{"formula": "monoclinic BrH2O2Y", "sg": "P21/m", "xc": "r2SCAN+rVV10 shifted to the HSE06 gap", "refractive index at 589 nm nearly normal to the bc plane": 1.86, "refractive index for 589 nm light polarised parallel to the b-axis": 1.93, "refractive index at 4° from [001] at a wavelength of 589 nm": 1.95}
{"formula": "orthorhombic Al5Cu2Y", "sg": "Immm", "xc": "r²SCAN", "modulus of rigidity (G) [GPa]": 66.8, "Young's modulus of elasticity [GPa]": 164, "Poisson's ratio": 0.23, "theoretical density [g cm⁻³]": 4.37, "bulk modulus (K) [GPa]": 101, "elastic anisotropy (universal index)": 0.02}
{"formula": "Ti4FeCo", "sg": "P4/mmm", "xc": "r²SCAN", "log-log slope of magnetic moment versus volume": 8.56, "bulk modulus (K) [GPa]": 100}
{"formula": "monoclinic B2O6RbSb", "sg": "Cc", "xc": "r²SCAN", "C46 [GPa]": 30.8}
{"formula": "monoclinic ordered La3AsSe1.5S0.5", "sg": "C2/m", "xc": "r2SCAN+rVV10", "λ_dip (reflectance) [nm]": 680, "dip reflectivity R_dip [%]": 7}
{"formula": "rhombohedral BTO", "xc": "r²SCAN", "Ti quadrupolar coupling constant CQ (absolute value) [MHz]": 7.96, "max. NQR freq. (Ti) [MHz]": 1.71, "electric field gradient Vzz at O [×10²¹ V/m²]": 2.50, "asymmetry parameter η of the O EFG tensor": 0.05, "O quadrupolar coupling constant CQ (absolute value) [MHz]": 1.55, "max. NQR freq. (O) [MHz]": 0.463}
{"formula": "Ca2CoRu3B4", "sg": "P-4m2", "xc": "r²SCAN", "plasma energy [eV]": 2.90, "rms band velocity at the Fermi level [×10⁵ m/s]": 3.82, "ρ·λ [×10⁻¹⁶ Ω m²]": 23.6, "smallest principal plasma frequency [eV]": 1.42, "maximum Drude plasma frequency [eV]": 3.41, "ρλ product along the best axis [×10⁻¹⁶ Ω m²]": 17.2}
{"formula": "hollandite titanium dioxide", "sg": "I4/m", "xc": "r²SCAN", "energy offset between the first and second valence bands [eV]": 0.08}
{"formula": "triclinic HI3Li", "sg": "P-1", "xc": "r2SCAN+rVV10", "average partial charge on lithium by Bader partitioning [e]": 0.90, "average partial charge on hydrogen by Bader partitioning [e]": 0.01, "average partial charge on iodine by Bader partitioning [e]": -0.30}
{"formula": "triclinic C18H26N6O10", "sg": "P-1", "xc": "r2SCAN+rVV10", "electron DOS mass mde [m_0]": 4.1, "CB effective density of states at 300 K [cm⁻³]": 2.1e+20, "gap to the next-higher conduction band [eV]": 0.66, "effective mass (holes) [m_0]": 9.5, "valence band DOS mass [m_0]": 9.3, "valence band effective density of states Nv at 300 K [cm⁻³]": 7.1e+20}
{"formula": "orthorhombic CoSc3", "sg": "Immm", "xc": "r²SCAN", "Sc-3d N(EF) per eV per Sc atom": 0.88, "Co-3d N(EF) per eV per Co atom": 0.22}
{"formula": "triclinic C11H16N2O2S", "sg": "P-1", "xc": "r2SCAN+rVV10", "hole effective mass at 20° from the normal to the ac plane [m_0]": 6.1, "hole effective mass at 10° from [10−1] [m_0]": 8.0, "hole effective mass at 8° from [1−11] [m_0]": 35}
{"formula": "Sr2RhIrGa4", "sg": "Amm2", "xc": "r²SCAN", "spectral reflectance R(λ) at 450 nm [%]": 39, "spectral reflectance R(λ) at 550 nm [%]": 56, "spectral reflectance R(λ) at 633 nm [%]": 64, "spectral reflectance R(λ) at 650 nm [%]": 65}
{"formula": "cubic Fe4NbTi", "sg": "F-43m", "xc": "r²SCAN", "log-log slope of magnetic moment versus volume": 1.39, "bulk modulus (K) [GPa]": 159}
{"formula": "hexagonal CuSiY", "sg": "P63/mmc", "xc": "r²SCAN", "plasma energy [eV]": 2.85, "rms band velocity at the Fermi level [×10⁵ m/s]": 3.62, "ρ·λ [×10⁻¹⁶ Ω m²]": 27.0, "smallest principal plasma frequency [eV]": 2.12, "maximum Drude plasma frequency [eV]": 3.16, "ρλ product along the best axis [×10⁻¹⁶ Ω m²]": 24.6}
{"formula": "monoclinic C6CrK3N6", "sg": "P21/c", "xc": "r²SCAN", "electric field gradient Vzz at Cr [×10²¹ V/m²]": -0.42, "asymmetry parameter η of the Cr EFG tensor": 0.40, "Cr quadrupolar coupling constant CQ (absolute value) [MHz]": 1.53, "max. NQR freq. (Cr) [MHz]": 0.786}
{"formula": "triclinic IrO6Sr3", "sg": "P1", "xc": "r²SCAN", "C24 [GPa]": 1.9, "C25 [GPa]": 10.7, "C26 [GPa]": -0.3, "C34 [GPa]": -5.7, "C35 [GPa]": 9.7, "C36 [GPa]": 0.9}
{"formula": "La2Rh5GaB2", "sg": "P4/mbm", "xc": "r²SCAN", "lanthanum 5d occupation number per atom": 2.2, "normalized first moment of the occupied La 5d projected density of states about EF [eV]": -3.52, "lanthanum 4f occupation number per atom": 0.3, "normalized first moment of the occupied La 4f projected density of states about EF [eV]": -2.50, "rhodium 4d occupation number per atom": 8.2, "normalized first moment of the occupied Rh 4d projected density of states about EF [eV]": -2.84}
{"formula": "cubic AlHfPdZn", "sg": "F-43m", "xc": "r²SCAN", "hafnium 5d occupation number per atom": 3.4, "normalized first moment of the occupied Hf 5d projected density of states about EF [eV]": -3.12, "palladium 4d occupation number per atom": 9.2, "normalized first moment of the occupied Pd 4d projected density of states about EF [eV]": -4.33, "zinc 3d occupation number per atom": 9.9, "normalized first moment of the occupied Zn 3d projected density of states about EF [eV]": -8.23}
{"formula": "rhombohedral Ag2AlZn4", "sg": "R-3m", "xc": "r²SCAN", "nearest-neighbour Ag–Zn distance [Å]": 2.61, "shortest Zn–Zn distance [Å]": 2.68, "nearest-neighbour Zn–Al distance [Å]": 2.73}
{"formula": "tetragonal Au8Mn", "sg": "I4/mmm", "xc": "r²SCAN", "bulk modulus K [GPa]": 147}
{"formula": "rhombohedral Ge3IrTe4Y8", "sg": "R-3m", "xc": "r2SCAN+rVV10", "spectral reflectance R(λ) at 450 nm [%]": 38, "spectral reflectance R(λ) at 550 nm [%]": 33, "spectral reflectance R(λ) at 633 nm [%]": 38, "spectral reflectance R(λ) at 650 nm [%]": 38}
{"formula": "hexagonal AuZnZr", "sg": "P63/mmc", "xc": "r²SCAN", "modulus of rigidity (G) [GPa]": 50.7, "Young's modulus of elasticity [GPa]": 135, "Poisson's ratio": 0.33, "theoretical density [g cm⁻³]": 11.2, "bulk modulus (K) [GPa]": 130, "elastic anisotropy (universal index)": 1.0}
{"formula": "hexagonal As3In3La10", "sg": "P-62m", "xc": "r²SCAN", "remark": "metallic, and in good metals electrons carry most of the heat", "ratio of bulk modulus to shear modulus": 1.94, "longitudinal wave velocity [km/s]": 3.64, "sound velocity vT (shear mode) [km/s]": 2.01, "average speed of sound [km/s]": 2.24, "Debye temperature [K]": 210, "κ_min [W/mK]": 0.42}